| Formula | Case | Method | Remark | ¹¹⁵In nuclear quadrupole coupling constant (C_Q) [MHz] | Asymmetry parameter of the nuclear quadrupole interaction |
|---|---|---|---|---|---|
| amorphous InGaZnO4 | In atom (bonded to 6 O; 3.58 Å from the defect) at an O vacancy (charge 0; the missing O was bonded to 3 In and 1 Ga; nearest metals In at 1.7 Å, In at 2.2 Å, Ga at 2.2 Å, In at 2.3 Å and Ga at 3.5 Å) | DFT-r2SCAN | such values missed their lab check, which had only other elements; a learned potential made the glass; it may ionize in a larger cell | 239 | 0.48 |